Computed values

We ran rev-vdW-DF2//r2SCAN+rVV10 on (2,4-dimethylpentadienyl)(ethylcyclopentadienyl)ruthenium adsorbed on amorphous SiO2 surface bearing 4.1 OH groups per nm² (A = 1.45 nm² per cell) (remark: not checked against measurements; one patch of a glass that a learned potential made; the slab has a lower form) and found that its adsorption energy of the intact molecule, negative when bound is -1.13 eV.